Computed values

Within HSE06, substitutional selenium on the oxygen site in ZrHfO4 (P2_1) (chemically ordered alloy, host site 2a with 2 Zr/1 Hf/1 O coordination, d_avg = 2.21 Å) (remark: this charge state isn't settled) is found to have a d_min(Se–O), q = +4 of 1.77 Å, a distance of the Se atom from the lattice site, charge +4 of 1.29 Å, a d_min(Se–O), q = +2 of 1.85 Å, a distance of the Se atom from the lattice site, charge +2 of 0.18 Å, a d_min(Se–Zr), q = 0 of 2.42 Å and a distance of the Se atom from the lattice site, charge 0 of 0.47 Å.